Q: What does r2SCAN+D3(BJ) give for Li$_{2}$CS$_{3}$ (P2$_{1}$/m, monoclinic)?
A: The computed band gap E$_{g}$ is 1.56 eV.

Task: estimate the N12-SX result for In3AlAs3Sb (Pmm2).
Answer: computed band gap E$_{g}$ 0.59 eV

Q: What does DD-RSH-CAM give for CaMg$_{5}$Se$_{6}$ (C2/m, monoclinic) (at 8 GPa)?
A: The computed band gap E$_{g}$ is 3.64 eV.

Task: estimate the PBEsol result for Ti$_{2}$RhCuAl$_{2}$ (P$\bar{6}$m2, hexagonal).
Answer: computed band gap E$_{g}$ 0.00 eV